formula, space group, system, functional, result
tetragonal Cs2MoCl4I2, "I4/mmm, tetragonal", "neutral Cl monovacancy, supercell of 36 atoms", r²SCAN, net spin moment of the cell 9 μB; largest spin moment on one atom 1.894 μB
tetragonal HfZr4C4 (hafnium zirconium carbide), "I4/m, tetragonal", -, r²SCAN, density of states within about 0.4 eV of the Fermi level 0.268 states/eV per atom
orthorhombic SrO2 (strontium oxide), "Immm, orthorhombic", "(1 1 0) face, 9.1 Å thick", HISS, electron affinity 0.73 eV
YBr3 (yttrium bromide), -, "neutral Y monovacancy in a sheet, 32-site supercell, μ_Br at the Br-rich limit", r²SCAN, defect formation energy 2.12 eV